Relaxed structures from a DFT study of the reaction O-H* + Ta(NtBu)(NEt2)3 → O-Ta(NtBu)(NEt2)2* + HNEt2 (first ligand exchange) on hydroxylated monoclinic ZrO2(-111), with 4.5 bridging OH per nm²

They can include metastable forms and reference structures, such as a clean host or a free molecule. Learned potentials proposed many of the starting structures, and made any amorphous part.

A slab (C12H40N3O78TaZr36), relaxed in r2SCAN+rVV10 with the first 45 atoms held:
170
Lattice="11.9703 0 0 -4.9808 11.1149 0 0 0 30" pbc="T T F"
H 0.136 2.003 6.001
H 6.455 5.707 6.001
H 0.808 9.414 6
H 7.439 2.711 6.131
H 1.79 6.416 6.131
H -3.862 10.115 6.135
O -0.314 2.757 6.399
O 6.005 6.461 6.4
O 0.357 10.167 6.4
O 7.946 3.331 6.665
O 2.297 7.037 6.664
O -3.355 10.739 6.665
O 10.665 0.424 7.316
O 5.014 4.129 7.315
O -0.636 7.834 7.316
O 4.149 0.677 7.63
O 8.146 0.699 7.563
Zr 9.684 2.355 7.648
O -1.501 4.382 7.631
O 2.496 4.404 7.561
Zr 4.033 6.059 7.648
O -3.155 8.109 7.562
O 4.819 8.087 7.63
Zr -1.617 9.764 7.648
Zr 3.741 2.632 8.046
Zr -1.91 6.337 8.046
Zr 4.411 10.042 8.046
Zr 6.226 0.108 8.101
Zr 0.575 3.813 8.1
Zr 6.894 7.518 8.101
O 1.751 2.014 8.175
O 8.07 5.719 8.178
O 2.42 9.424 8.178
Zr 0.501 0.4 8.405
Zr 6.821 4.106 8.405
Zr 1.17 7.811 8.405
O 5.89 2.14 8.743
O 0.24 5.845 8.743
O 6.559 9.55 8.743
O -0.659 2.231 9.026
O 5.661 5.936 9.027
O 0.01 9.641 9.027
O 8.57 3.07 9.241
O 2.919 6.775 9.241
O -2.731 10.48 9.241
O 3.791 3.014 9.973
O -1.865 6.689 9.993
O 4.474 10.418 9.996
O 6.685 0.178 10.309
O 1.017 3.905 10.312
O 7.357 7.594 10.334
O 0.24 0.312 10.548
O 6.569 4.024 10.541
O 0.915 7.727 10.542
Zr 5.557 2.027 10.834
Zr -0.093 5.735 10.84
Zr 6.229 9.446 10.867
O 4.251 0.465 11.035
O 4.923 7.879 11.029
O -1.402 4.163 11.084
Zr -0.277 2.337 11.19
Zr 6.041 6.036 11.174
Zr 0.391 9.742 11.164
Zr -2.68 10.962 11.247
Zr 8.621 3.532 11.286
Zr 2.973 7.268 11.255
O 9.747 1.72 11.432
O 4.085 5.45 11.394
O -1.573 9.129 11.387
Zr 8.438 0.148 11.585
Zr 2.773 3.881 11.559
Zr -2.876 7.562 11.594
O 1.791 1.88 11.851
O 8.104 5.536 11.926
O 2.468 9.289 11.888
O 7.295 1.98 12.06
O 1.646 5.71 12.106
O -3.995 9.406 12.121
O 4.546 2.965 12.389
O -1.091 6.621 12.432
O 5.24 10.313 12.483
O -0.235 2.746 13.237
O 6.075 6.493 13.206
O 0.427 10.129 13.181
O 3.328 7.356 13.395
O -2.315 11.065 13.382
O 8.939 3.567 13.547
O 8.151 0.066 13.697
O 2.445 3.755 13.653
O -3.226 7.443 13.687
Zr 1.541 1.767 13.997
Zr 2.178 9.185 14.021
Zr 7.821 5.444 14.055
O 0.269 0.164 14.32
Zr 7.635 2.02 14.319
Zr 4.544 3.248 14.343
Zr 2.138 5.795 14.316
O 0.946 7.589 14.339
Zr -3.533 9.484 14.313
O 5.659 1.416 14.442
O 6.557 3.852 14.415
Zr -1.062 6.969 14.367
Zr 5.283 10.669 14.461
O 0.188 5.206 14.834
O 4.165 5.23 14.788
Zr 4.961 7.235 14.793
O -1.474 8.904 14.773
O 6.502 8.901 14.833
Zr -0.694 10.954 14.76
Zr -1.23 3.619 14.898
O 9.805 1.579 15.118
O -2.337 5.453 15.071
O 3.993 9.157 15.091
O 3.296 1.779 15.151
O 0.575 2.586 15.687
O 1.106 10.104 15.744
O 6.705 6.282 15.766
O 2.999 6.836 16.048
O -2.583 10.54 16.021
H 1.611 10.825 16.154
O 7.553 1.74 16.334
H 7.218 6.861 16.337
H 1.979 0.21 16.39
H 1.019 2.986 16.436
H 2.527 7.591 16.42
H 5.786 8.506 16.935
H 0.13 0.823 17.114
N 10.214 3.353 17.141
H -1.461 6.25 17.125
Ta 9.228 1.691 17.187
H 0.576 4.83 17.193
H 7.182 10.194 17.283
N 5.281 11.074 17.494
H 3.623 9.809 17.562
H 5.72 1.275 17.709
C 6.733 11.101 17.703
H 8.978 5.657 17.773
C 5.343 8.581 17.929
C -1.92 5.731 17.965
H 4.662 7.743 18.091
C 4.591 9.898 18.064
C -1.315 4.333 18.168
C 0.217 4.461 18.156
H 6.998 3.259 18.361
H 0.681 3.497 18.387
H 6.161 8.494 18.647
C 5.706 1.605 18.748
N 8.236 1.66 18.944
H 4.824 2.236 18.891
H 0.542 5.173 18.919
H -1.758 6.337 18.859
C 6.969 2.408 19.048
H 4.378 10.06 19.126
C 0.195 0.133 19.151
H 1.285 0.065 19.206
H 5.608 0.73 19.389
H -0.104 1.099 19.563
C -1.712 3.891 19.579
H 9.176 3.883 19.696
H 10.637 2.892 19.796
H 6.772 10.464 19.79
H 9.663 0.688 20.099
H 6.907 2.835 20.059
C 8.687 1.158 20.234
H -1.287 4.582 20.311
H 2.499 10.46 20.275
C 7.744 0.177 20.929
H 8.854 2.006 20.917
H 6.821 0.664 21.246
H 3.247 10.892 21.823

A slab (C12H40N3O78TaZr36), relaxed in r2SCAN+rVV10 with the first 45 atoms held:
170
Lattice="11.9703 0 0 -4.9808 11.1149 0 0 0 30" pbc="T T F"
H 0.136 2.003 6.001
H 6.455 5.707 6.001
H 0.808 9.414 6
H 7.439 2.711 6.131
H 1.79 6.416 6.131
H -3.862 10.115 6.135
O -0.314 2.757 6.399
O 6.005 6.461 6.4
O 0.357 10.167 6.4
O 7.946 3.331 6.665
O 2.297 7.037 6.664
O -3.355 10.739 6.665
O 10.665 0.424 7.316
O 5.014 4.129 7.315
O -0.636 7.834 7.316
O 4.149 0.677 7.63
O 8.146 0.699 7.563
Zr 9.684 2.355 7.648
O -1.501 4.382 7.631
O 2.496 4.404 7.561
Zr 4.033 6.059 7.648
O -3.155 8.109 7.562
O 4.819 8.087 7.63
Zr -1.617 9.764 7.648
Zr 3.741 2.632 8.046
Zr -1.91 6.337 8.046
Zr 4.411 10.042 8.046
Zr 6.226 0.108 8.101
Zr 0.575 3.813 8.1
Zr 6.894 7.518 8.101
O 1.751 2.014 8.175
O 8.07 5.719 8.178
O 2.42 9.424 8.178
Zr 0.501 0.4 8.405
Zr 6.821 4.106 8.405
Zr 1.17 7.811 8.405
O 5.89 2.14 8.743
O 0.24 5.845 8.743
O 6.559 9.55 8.743
O -0.659 2.231 9.026
O 5.661 5.936 9.027
O 0.01 9.641 9.027
O 8.57 3.07 9.241
O 2.919 6.775 9.241
O -2.731 10.48 9.241
O 3.791 3.011 9.973
O -1.867 6.684 9.994
O 4.474 10.414 9.997
O 6.685 0.179 10.311
O 1.015 3.904 10.314
O 7.357 7.593 10.335
O 0.241 0.312 10.548
O 6.57 4.024 10.54
O 0.913 7.726 10.541
Zr 5.557 2.027 10.835
Zr -0.094 5.735 10.84
Zr 6.231 9.445 10.867
O 4.251 0.466 11.04
O 4.926 7.878 11.035
O -1.4 4.162 11.096
Zr -0.277 2.335 11.196
Zr 6.041 6.034 11.177
Zr 0.39 9.741 11.163
Zr -2.681 10.962 11.248
Zr 8.621 3.533 11.284
Zr 2.974 7.269 11.253
O 9.743 1.72 11.428
O 4.084 5.451 11.391
O -1.576 9.13 11.383
Zr 8.439 0.145 11.583
Zr 2.774 3.881 11.557
Zr -2.877 7.562 11.596
O 1.79 1.879 11.855
O 8.102 5.532 11.933
O 2.466 9.287 11.887
O 7.297 1.984 12.066
O 1.648 5.712 12.1
O -3.996 9.406 12.125
O 4.552 2.976 12.385
O -1.093 6.629 12.429
O 5.246 10.316 12.482
O -0.246 2.711 13.246
O 6.072 6.48 13.211
O 0.422 10.119 13.178
O 3.321 7.355 13.395
O -2.322 11.067 13.385
O 8.94 3.573 13.561
O 2.444 3.75 13.648
O 8.149 0.058 13.688
O -3.23 7.439 13.687
Zr 1.533 1.767 14.003
Zr 2.171 9.184 14.024
Zr 7.817 5.443 14.067
Zr 7.63 2.011 14.312
Zr 4.542 3.245 14.341
Zr 2.133 5.793 14.305
Zr -3.532 9.483 14.316
O 0.271 0.161 14.351
O 5.653 1.414 14.414
Zr -1.067 6.964 14.366
O 0.943 7.587 14.363
O 6.561 3.842 14.453
Zr 5.282 10.659 14.461
O 0.175 5.185 14.743
O 4.161 5.226 14.78
Zr 4.954 7.23 14.795
O -1.476 8.904 14.764
O 6.498 8.893 14.829
Zr -0.695 10.952 14.758
Zr -1.242 3.625 14.908
O 9.797 1.565 15.12
O -2.35 5.472 15.109
O 3.988 9.153 15.094
O 3.297 1.781 15.158
O 0.583 2.617 15.705
O 1.104 10.12 15.74
O 6.693 6.284 15.774
O 2.996 6.823 16.048
O -2.569 10.535 16.026
H 1.612 10.857 16.123
O 7.54 1.586 16.312
H 7.203 6.869 16.342
H 1.993 0.205 16.394
H 1.046 3.004 16.45
H 2.524 7.578 16.418
H 5.741 8.499 16.939
H -1.261 6.198 17.039
H 0.162 0.811 17.133
N 10.154 3.35 17.087
Ta 9.21 1.653 17.17
H 0.232 5.246 17.191
H 7.189 10.174 17.214
N 5.308 11.069 17.499
H 3.623 9.844 17.637
C -0.684 5.549 17.698
C 6.762 11.066 17.686
H 8.527 5.308 17.919
C 5.326 8.577 17.945
H 6.291 1.728 18.014
H 4.63 7.755 18.117
C 4.61 9.914 18.102
C -1.526 4.347 18.153
H -0.405 6.135 18.576
H 6.16 8.465 18.64
C 9.135 4.892 18.726
N 8.157 1.574 18.904
H 0.245 3.309 18.857
C 6.698 1.697 19.022
C 0.256 0.008 19.132
H 6.426 3.84 19.249
H 8.569 4.094 19.2
H 4.441 10.095 19.169
H -3.639 11.002 19.156
C -0.709 3.663 19.256
H 6.3 0.793 19.497
H 9.328 5.676 19.464
H 0.014 0.962 19.601
H -1.245 2.81 19.664
H 6.813 10.325 19.739
C 6.209 2.92 19.793
H 5.126 2.857 19.925
H 9.82 1.008 20.019
H -0.5 4.355 20.077
C 8.799 1.351 20.204
H 2.909 10.525 20.612
H 8.895 2.302 20.751
H 6.657 2.997 20.786
C 8.113 0.345 21.128
H 7.181 0.732 21.541
H 8.777 0.123 21.965

A slab (C12H40N3O78TaZr36), relaxed in r2SCAN+rVV10 with the first 45 atoms held:
170
Lattice="11.9703 0 0 -4.9808 11.1149 0 0 0 30" pbc="T T F"
H 0.136 2.003 6.001
H 6.455 5.707 6.001
H 0.808 9.414 6
H 7.439 2.71 6.131
H 1.79 6.416 6.131
H -3.862 10.115 6.135
O -0.314 2.757 6.399
O 6.005 6.461 6.4
O 0.357 10.167 6.4
O 7.946 3.331 6.665
O 2.297 7.037 6.664
O -3.355 10.739 6.665
O 10.665 0.424 7.316
O 5.014 4.129 7.315
O -0.636 7.834 7.316
O 4.15 0.677 7.63
O 8.146 0.699 7.563
Zr 9.684 2.355 7.648
O -1.501 4.382 7.631
O 2.496 4.404 7.561
Zr 4.033 6.059 7.648
O -3.154 8.109 7.562
O 4.819 8.087 7.63
Zr -1.617 9.764 7.648
Zr 3.741 2.632 8.046
Zr -1.91 6.337 8.046
Zr 4.411 10.042 8.046
Zr 6.226 0.108 8.101
Zr 0.575 3.813 8.1
Zr 6.894 7.518 8.101
O 1.75 2.014 8.175
O 8.07 5.719 8.178
O 2.42 9.424 8.178
Zr 0.501 0.4 8.405
Zr 6.821 4.106 8.405
Zr 1.17 7.811 8.405
O 5.89 2.14 8.743
O 0.24 5.845 8.743
O 6.559 9.55 8.743
O -0.659 2.231 9.026
O 5.661 5.936 9.027
O 0.01 9.641 9.027
O 8.57 3.07 9.241
O 2.919 6.775 9.241
O -2.731 10.48 9.24
O 3.782 2.977 9.995
O -1.846 6.707 9.994
O 4.46 10.42 9.975
O 6.665 0.199 10.316
O 1.038 3.885 10.335
O 7.352 7.589 10.309
O 0.25 0.32 10.54
O 6.563 4.02 10.541
O 0.91 7.721 10.549
Zr 5.557 2.03 10.841
Zr 6.224 9.438 10.836
Zr -0.086 5.737 10.862
O -1.393 4.173 11.037
O 4.92 7.876 11.043
O 4.25 0.457 11.099
Zr -0.279 2.328 11.178
Zr 6.039 6.035 11.163
Zr 2.968 7.257 11.249
Zr 0.393 9.744 11.198
Zr 8.624 3.565 11.253
Zr -2.679 10.943 11.284
O 9.734 1.747 11.39
O 4.073 5.424 11.383
O -1.559 9.13 11.428
Zr 8.425 0.176 11.56
Zr 2.773 3.855 11.598
Zr -2.865 7.556 11.576
O 1.782 1.825 11.937
O 8.114 5.581 11.885
O 2.46 9.289 11.857
O 7.299 2.008 12.102
O 1.654 5.699 12.124
O -4.005 9.395 12.062
O 4.558 2.925 12.43
O 5.225 10.393 12.387
O -1.073 6.611 12.473
O -0.249 2.768 13.216
O 6.069 6.408 13.179
O 0.422 10.116 13.247
O 8.971 3.652 13.397
O 3.327 7.36 13.387
O -2.363 10.981 13.566
O 8.093 0.043 13.651
O 2.42 3.733 13.689
O -3.151 7.465 13.677
Zr 7.819 5.48 14.025
Zr 2.202 9.176 14.005
Zr 1.496 1.735 14.073
Zr 7.783 2.089 14.305
Zr 2.117 5.776 14.319
Zr -3.675 9.413 14.309
Zr 5.211 10.653 14.346
Zr 4.583 3.259 14.368
O 6.594 3.881 14.369
Zr -1.038 6.954 14.442
O 0.939 7.569 14.351
O 6.317 8.82 14.398
O 0.243 0.131 14.479
O 5.824 1.477 14.74
O 9.809 1.521 14.78
Zr -1.367 3.527 14.799
O 0.175 5.189 14.828
O 4.173 5.199 14.771
Zr 4.953 7.245 14.76
Zr -0.575 11.032 14.911
O 3.3 1.769 15.114
O -2.332 5.455 15.098
O -1.5 8.964 15.124
O 3.966 9.19 15.162
O 6.755 6.421 15.737
O 1.251 10.02 15.711
O 0.371 2.582 15.779
O 8.652 3.121 16.049
O 3.065 6.829 16.028
H 7.27 7.165 16.102
O -3.763 8.924 16.288
H 0.879 3.163 16.353
H 8.182 3.878 16.419
H 2.638 7.612 16.392
H 1.735 10.428 16.433
H -0.585 4.856 16.95
H 4.483 2.459 17.035
N -1.163 10.759 17.078
H 5.939 1.458 17.205
Ta -2.102 9.058 17.169
H 0.873 6.539 17.306
H 0.823 8.292 17.288
H -4.756 10.994 17.521
N -1.019 7.406 17.609
C 5.029 1.793 17.703
H -2.701 6.175 17.704
C 0.433 7.41 17.806
H 2.263 1.666 17.922
C -0.994 4.9 17.96
H -1.687 4.071 18.109
H 6.83 8.565 18.13
C 4.139 0.624 18.151
C -1.712 6.229 18.168
H 5.71 10.677 18.397
C 6.802 10.671 18.478
H 5.319 2.372 18.582
H -0.156 4.767 18.648
C 2.854 1.22 18.725
C 7.271 9.266 18.843
N -3.238 9.062 18.851
H 0.87 10.607 18.859
H 0.089 0.292 19.235
H 2.254 0.443 19.193
H -1.878 6.373 19.242
H 1.98 7.34 19.3
C 0.891 7.417 19.261
C -0.061 11.018 19.258
H 3.081 1.99 19.469
H -0.647 10.2 19.672
H 0.482 6.573 19.82
H 0.598 8.335 19.77
H 6.867 9.01 19.824
H 5.168 0.587 20.074
H -1.647 8.512 20.06
C -2.688 8.823 20.186
H 8.315 6.885 20.417
H -2.656 9.759 20.767
C -3.399 7.755 21.024
H 7.657 8.123 21.488
H -2.737 7.43 21.829

A slab (C12H40N3O78TaZr36), relaxed in r2SCAN+rVV10 with the first 45 atoms held:
170
Lattice="11.9703 0 0 -4.9808 11.1149 0 0 0 30" pbc="T T F"
H 0.136 2.003 6.001
H 6.455 5.707 6.001
H 0.808 9.414 6
H 7.439 2.711 6.131
H 1.79 6.416 6.131
H -3.862 10.115 6.135
O -0.314 2.757 6.399
O 6.005 6.461 6.4
O 0.357 10.167 6.4
O 7.946 3.331 6.665
O 2.297 7.037 6.664
O -3.355 10.739 6.665
O 10.665 0.424 7.316
O 5.014 4.129 7.315
O -0.636 7.834 7.316
O 4.149 0.677 7.63
O 8.146 0.699 7.563
Zr 9.684 2.355 7.648
O -1.501 4.382 7.631
O 2.496 4.404 7.561
Zr 4.033 6.059 7.648
O -3.155 8.109 7.562
O 4.819 8.087 7.63
Zr -1.617 9.764 7.648
Zr 3.741 2.632 8.046
Zr -1.91 6.337 8.046
Zr 4.411 10.042 8.046
Zr 6.226 0.108 8.101
Zr 0.575 3.813 8.1
Zr 6.894 7.518 8.101
O 1.751 2.014 8.175
O 8.07 5.719 8.178
O 2.42 9.424 8.178
Zr 0.501 0.4 8.405
Zr 6.821 4.106 8.405
Zr 1.17 7.811 8.405
O 5.89 2.14 8.743
O 0.24 5.845 8.743
O 6.559 9.55 8.743
O -0.659 2.231 9.026
O 5.661 5.936 9.027
O 0.01 9.641 9.027
O 8.57 3.07 9.241
O 2.919 6.775 9.241
O -2.731 10.48 9.241
O 3.788 3.013 9.974
O -1.867 6.686 9.999
O 4.476 10.415 9.994
O 6.68 0.176 10.303
O 1.017 3.908 10.312
O 7.359 7.59 10.338
O 0.241 0.31 10.546
O 6.571 4.027 10.541
O 0.913 7.726 10.544
Zr 5.554 2.029 10.836
Zr -0.096 5.736 10.845
Zr 6.232 9.443 10.865
O 4.25 0.467 11.046
O 4.925 7.881 11.037
O -1.403 4.163 11.086
Zr -0.274 2.335 11.171
Zr 6.039 6.035 11.173
Zr 0.391 9.741 11.165
Zr -2.68 10.956 11.247
Zr 8.618 3.526 11.293
Zr 2.97 7.274 11.258
O 9.751 1.719 11.424
O 4.08 5.459 11.385
O -1.576 9.124 11.384
Zr 8.434 0.151 11.571
Zr 2.776 3.888 11.561
Zr -2.875 7.556 11.608
O 1.793 1.878 11.846
O 8.103 5.53 11.939
O 2.463 9.296 11.891
O 7.292 1.976 12.053
O 1.645 5.712 12.111
O -3.997 9.398 12.124
O 4.562 3.004 12.386
O -1.091 6.621 12.45
O 5.248 10.322 12.477
O -0.236 2.752 13.217
O 6.072 6.468 13.211
O 0.415 10.114 13.18
O 3.323 7.363 13.394
O -2.321 11.058 13.383
O 8.919 3.544 13.543
O 8.176 0.074 13.674
O 2.442 3.748 13.655
O -3.236 7.434 13.707
Zr 1.552 1.755 13.987
Zr 2.161 9.193 14.036
Zr 7.809 5.43 14.061
O 0.249 0.176 14.293
Zr 7.608 1.979 14.349
Zr 4.542 3.246 14.347
Zr 2.144 5.801 14.319
Zr -3.551 9.483 14.32
O 5.63 1.409 14.358
Zr -1.064 6.963 14.392
O 0.944 7.586 14.361
Zr 5.264 10.701 14.439
O 6.57 3.837 14.547
Zr -1.209 3.593 14.847
O 0.205 5.194 14.832
O 4.164 5.232 14.777
Zr 4.958 7.253 14.792
O -1.485 8.903 14.784
O 6.478 8.919 14.848
Zr -0.699 10.946 14.767
O -2.335 5.419 15.065
O 3.994 9.182 15.075
O 9.802 1.647 15.229
O 3.297 1.781 15.156
O 0.568 2.575 15.666
O 1.097 10.134 15.723
O 6.704 6.325 15.785
O 3.045 6.857 16.043
O -2.649 10.537 16.013
H 1.623 10.873 16.107
O 7.495 1.359 16.268
H 1.092 3.059 16.307
H 7.196 6.993 16.275
H 1.874 0.172 16.409
H 2.603 7.609 16.456
H -0.653 6.018 16.976
H 8.85 4.994 17.172
H 6.867 9.941 17.186
Ta 9.052 1.775 17.332
N 10.367 3.544 17.302
H 7.034 3.725 17.32
H 4.519 8.965 17.313
C 9.717 4.787 17.798
C -1.345 6.018 17.823
H -1.943 6.933 17.794
H -0.007 2.308 17.857
H 0.366 4.035 17.939
N 9.879 0.39 18.111
H 5.886 2.677 18.104
C -0.406 3.276 18.15
C 6.766 3.312 18.3
C 6.845 10.086 18.268
C 4.545 9.102 18.394
H -4.499 10.946 18.516
H 5.625 5.088 18.679
H -0.731 6.062 18.724
H 7.279 9.199 18.74
H 3.517 9.257 18.733
C 5.408 10.317 18.746
N 7.875 2.481 18.781
H 9.33 4.609 18.806
H 4.933 8.194 18.864
C 6.364 4.474 19.199
H 7.222 5.106 19.44
H 6.715 0.173 19.661
C -0.645 3.252 19.656
H 10.539 2.541 19.912
H 5.616 1.482 20.109
C 7.731 2.013 20.15
H 5.918 4.136 20.136
H -0.914 4.226 20.064
H 0.274 2.93 20.151
C 6.583 1.026 20.331
C 5.41 10.503 20.269
H 8.665 1.532 20.433
H 10.96 0.276 20.549
H 4.39 10.607 20.641
H 7.598 2.863 20.833
H 5.862 9.634 20.753
H 6.549 0.659 21.36
